Computed values

RuTlCs2I6 (R-3, #148)
functional: r2SCAN+rVV10
ruthenium electric field gradient (Vzz): 17.0 ×10²¹ V/m²
electric field gradient asymmetry η at the ruthenium nucleus: 0.16
Ru NQCC (absolute value): 189 MHz
max. NQR freq. (Ru): 56.4 MHz
iodine electric field gradient (Vzz): 51.4 ×10²¹ V/m²
electric field gradient asymmetry η at the iodine nucleus: 0.10

YBaLiO3 (Cmcm, #63)
functional: r2SCAN
lithium electric field gradient (Vzz): -0.092 ×10²¹ V/m²
electric field gradient asymmetry η at the lithium nucleus: 0.07
Li NQCC (absolute value): 0.089 MHz
max. NQR freq. (Li): 0.045 MHz
barium electric field gradient (Vzz): 6.79 ×10²¹ V/m²
electric field gradient asymmetry η at the barium nucleus: 0.57

WNa3KO5 (C2/m, #12)
functional: r2SCAN
potassium electric field gradient (Vzz): -1.25 ×10²¹ V/m²
electric field gradient asymmetry η at the potassium nucleus: 0.94
K NQCC (absolute value): 1.82 MHz
max. NQR freq. (K): 1.03 MHz
tungsten electric field gradient (Vzz): -35.7 ×10²¹ V/m²
electric field gradient asymmetry η at the tungsten nucleus: 0.09

Bi2InZr6 (P-62m, #189)
functional: r2SCAN
indium electric field gradient (Vzz): -9.15 ×10²¹ V/m²
electric field gradient asymmetry η at the indium nucleus: 0.00
In NQCC (absolute value): 171 MHz
max. NQR freq. (In): 28.5 MHz
bismuth electric field gradient (Vzz): 11.9 ×10²¹ V/m²
electric field gradient asymmetry η at the bismuth nucleus: 0.00

NaMo3O16P3 (P-1, #2)
functional: r2SCAN+U
sodium electric field gradient (Vzz): -1.09 ×10²¹ V/m²
electric field gradient asymmetry η at the sodium nucleus: 0.74
Na NQCC (absolute value): 2.73 MHz
max. NQR freq. (Na): 1.48 MHz

ScLiNa2Cl6 (R3, #146)
functional: r2SCAN
lithium electric field gradient (Vzz): 0.013 ×10²¹ V/m²
electric field gradient asymmetry η at the lithium nucleus: 0.00
Li NQCC (absolute value): 0.013 MHz
max. NQR freq. (Li): 0.007 MHz
scandium electric field gradient (Vzz): -0.049 ×10²¹ V/m²
electric field gradient asymmetry η at the scandium nucleus: 0.00

Pd2Mg4La (P42/mnm, #136)
functional: r2SCAN
lanthanum electric field gradient (Vzz): -1.81 ×10²¹ V/m²
electric field gradient asymmetry η at the lanthanum nucleus: 0.41
La NQCC (absolute value): 9.03 MHz
max. NQR freq. (La): 1.90 MHz
magnesium electric field gradient (Vzz): 1.37 ×10²¹ V/m²
electric field gradient asymmetry η at the magnesium nucleus: 0.37

Zn2PbTl3F9 (P-3m1, #164)
functional: r2SCAN
lead electric field gradient (Vzz): -11.7 ×10²¹ V/m²
electric field gradient asymmetry η at the lead nucleus: 0.00
zinc electric field gradient (Vzz): 0.77 ×10²¹ V/m²
electric field gradient asymmetry η at the zinc nucleus: 0.00
Zn NQCC (absolute value): 2.26 MHz
max. NQR freq. (Zn): 0.679 MHz

VZnBiO5 (P21/c, #14)
functional: r2SCAN
bismuth electric field gradient (Vzz): -59.0 ×10²¹ V/m²
electric field gradient asymmetry η at the bismuth nucleus: 0.44
Bi NQCC (absolute value): 602 MHz
max. NQR freq. (Bi): 98.8 MHz
zinc electric field gradient (Vzz): 3.89 ×10²¹ V/m²
electric field gradient asymmetry η at the zinc nucleus: 0.61

PdFe2Ta (P4/mmm, #123)
functional: r2SCAN
tantalum electric field gradient (Vzz): 0.22 ×10²¹ V/m²
electric field gradient asymmetry η at the tantalum nucleus: 0.00
Ta NQCC (absolute value): 17.0 MHz
max. NQR freq. (Ta): 3.65 MHz
iron electric field gradient (Vzz): -2.20 ×10²¹ V/m²
electric field gradient asymmetry η at the iron nucleus: 0.56

Cu2IrSr (R-3m, #166)
functional: r2SCAN
strontium electric field gradient (Vzz): -8.70 ×10²¹ V/m²
electric field gradient asymmetry η at the strontium nucleus: 0.00
Sr NQCC (absolute value): 64.2 MHz
max. NQR freq. (Sr): 10.7 MHz
copper electric field gradient (Vzz): 3.74 ×10²¹ V/m²
electric field gradient asymmetry η at the copper nucleus: 0.00

InV3O9 (C2/c)
functional: r2SCAN
indium electric field gradient (Vzz): -1.90 ×10²¹ V/m²
electric field gradient asymmetry η at the indium nucleus: 0.33
In NQCC (absolute value): 35.5 MHz
max. NQR freq. (In): 5.87 MHz

Ca3CuGa3 (C2/m)
functional: r2SCAN
copper electric field gradient (Vzz): 2.32 ×10²¹ V/m²
electric field gradient asymmetry η at the copper nucleus: 0.07
Cu NQCC (absolute value): 12.4 MHz
max. NQR freq. (Cu): 6.18 MHz

Nd2NiO4 (P42/ncm)
functional: r2SCAN+U
nickel electric field gradient (Vzz): 9.91 ×10²¹ V/m²
electric field gradient asymmetry η at the nickel nucleus: 0.12
Ni NQCC (absolute value): 38.8 MHz
max. NQR freq. (Ni): 19.5 MHz

LaCoIn4 (Pmma)
functional: r2SCAN
lanthanum electric field gradient (Vzz): 6.26 ×10²¹ V/m²
electric field gradient asymmetry η at the lanthanum nucleus: 0.60
La NQCC (absolute value): 31.2 MHz
max. NQR freq. (La): 6.43 MHz
cobalt electric field gradient (Vzz): 1.17 ×10²¹ V/m²
electric field gradient asymmetry η at the cobalt nucleus: 0.68

Ga2SrGe2 (Pnma, #62)
functional: r2SCAN
strontium electric field gradient (Vzz): -1.59 ×10²¹ V/m²
electric field gradient asymmetry η at the strontium nucleus: 0.85
Sr NQCC (absolute value): 11.7 MHz
max. NQR freq. (Sr): 1.84 MHz

CaInB2O6 (R-3, #148)
functional: r2SCAN
calcium electric field gradient (Vzz): -2.20 ×10²¹ V/m²
electric field gradient asymmetry η at the calcium nucleus: 0.00
Ca NQCC (absolute value): 2.17 MHz
max. NQR freq. (Ca): 0.466 MHz
indium electric field gradient (Vzz): -1.65 ×10²¹ V/m²
electric field gradient asymmetry η at the indium nucleus: 0.00

In2CaTlBr5 (Cmc21, #36)
functional: r2SCAN+rVV10
thallium electric field gradient (Vzz): -10.4 ×10²¹ V/m²
electric field gradient asymmetry η at the thallium nucleus: 0.30
calcium electric field gradient (Vzz): -0.36 ×10²¹ V/m²
electric field gradient asymmetry η at the calcium nucleus: 0.60
Ca NQCC (absolute value): 0.358 MHz
max. NQR freq. (Ca): 0.074 MHz

Hg2PBrCl (C2/m)
functional: r2SCAN+rVV10
chlorine electric field gradient (Vzz): 13.8 ×10²¹ V/m²
electric field gradient asymmetry η at the chlorine nucleus: 0.11
Cl NQCC (absolute value): 27.2 MHz
max. NQR freq. (Cl): 13.6 MHz

Bi2In2Sr2P (C2/m, #12)
functional: r2SCAN+rVV10
phosphorus electric field gradient (Vzz): 8.32 ×10²¹ V/m²
electric field gradient asymmetry η at the phosphorus nucleus: 0.09

Mg6In2N (Fm-3m)
functional: r2SCAN
magnesium electric field gradient (Vzz): -1.82 ×10²¹ V/m²
electric field gradient asymmetry η at the magnesium nucleus: 0.00
Mg NQCC (absolute value): 8.73 MHz
max. NQR freq. (Mg): 2.62 MHz
indium electric field gradient (Vzz): 0.00 ×10²¹ V/m²
nitrogen electric field gradient (Vzz): 0.00 ×10²¹ V/m²

Co2YGeC (Cmcm, #63)
functional: r2SCAN
germanium electric field gradient (Vzz): 5.48 ×10²¹ V/m²
electric field gradient asymmetry η at the germanium nucleus: 0.24
Ge NQCC (absolute value): 26.0 MHz
max. NQR freq. (Ge): 4.31 MHz
carbon electric field gradient (Vzz): -2.99 ×10²¹ V/m²
electric field gradient asymmetry η at the carbon nucleus: 0.50

Ba2MnPuO6 (Fm-3m)
functional: r2SCAN+U
barium electric field gradient (Vzz): 0.37 ×10²¹ V/m²
electric field gradient asymmetry η at the barium nucleus: 0.82
Ba NQCC (absolute value): 2.10 MHz
max. NQR freq. (Ba): 1.16 MHz
manganese electric field gradient (Vzz): -0.31 ×10²¹ V/m²
electric field gradient asymmetry η at the manganese nucleus: 0.40

AuCsSe2 (P4/mbm, #127)
functional: r2SCAN+rVV10
cesium electric field gradient (Vzz): 6.22 ×10²¹ V/m²
electric field gradient asymmetry η at the cesium nucleus: 0.00
Cs NQCC (absolute value): 0.516 MHz
max. NQR freq. (Cs): 0.111 MHz
selenium electric field gradient (Vzz): -39.3 ×10²¹ V/m²
electric field gradient asymmetry η at the selenium nucleus: 0.10

Ag2FrF7 (C2/c, #15)
functional: r2SCAN
francium electric field gradient (Vzz): -5.85 ×10²¹ V/m²
electric field gradient asymmetry η at the francium nucleus: 0.75
silver electric field gradient (Vzz): -24.4 ×10²¹ V/m²
electric field gradient asymmetry η at the silver nucleus: 0.05

CrMgN2 (P63/mmc, #194)
functional: r2SCAN
magnesium electric field gradient (Vzz): -0.36 ×10²¹ V/m²
electric field gradient asymmetry η at the magnesium nucleus: 0.02
Mg NQCC (absolute value): 1.71 MHz
max. NQR freq. (Mg): 0.514 MHz
chromium electric field gradient (Vzz): -4.45 ×10²¹ V/m²
electric field gradient asymmetry η at the chromium nucleus: 0.74

AlCoSc3 (C2/m, #12)
functional: r2SCAN
cobalt electric field gradient (Vzz): 3.42 ×10²¹ V/m²
electric field gradient asymmetry η at the cobalt nucleus: 0.77
Co NQCC (absolute value): 34.7 MHz
max. NQR freq. (Co): 6.98 MHz
aluminum electric field gradient (Vzz): 1.35 ×10²¹ V/m²
electric field gradient asymmetry η at the aluminum nucleus: 0.60

C9H6O4Zn (P21/c, #14)
functional: r2SCAN+rVV10
zinc electric field gradient (Vzz): -4.11 ×10²¹ V/m²
electric field gradient asymmetry η at the zinc nucleus: 0.28
Zn NQCC (absolute value): 12.1 MHz
max. NQR freq. (Zn): 3.58 MHz

Ruddlesden-Popper HfSr2O4
functional: r2SCAN
strontium electric field gradient (Vzz): -7.21 ×10²¹ V/m²
electric field gradient asymmetry η at the strontium nucleus: 0.00
Sr NQCC (absolute value): 53.1 MHz
max. NQR freq. (Sr): 8.86 MHz
hafnium electric field gradient (Vzz): 3.07 ×10²¹ V/m²
electric field gradient asymmetry η at the hafnium nucleus: 0.00

AuPdY2 (P21/m, #11)
functional: r2SCAN
palladium electric field gradient (Vzz): -6.41 ×10²¹ V/m²
electric field gradient asymmetry η at the palladium nucleus: 0.30
Pd NQCC (absolute value): 102 MHz
max. NQR freq. (Pd): 30.2 MHz

C14H16O (P-1, #2)
functional: r2SCAN+rVV10
oxygen electric field gradient (Vzz): -17.7 ×10²¹ V/m²
electric field gradient asymmetry η at the oxygen nucleus: 0.25
O NQCC (absolute value): 11.0 MHz
max. NQR freq. (O): 3.25 MHz

CeLa2K3O6 (C2/m, #12)
functional: r2SCAN+U
lanthanum electric field gradient (Vzz): 18.6 ×10²¹ V/m²
electric field gradient asymmetry η at the lanthanum nucleus: 0.00
La NQCC (absolute value): 92.8 MHz
max. NQR freq. (La): 19.9 MHz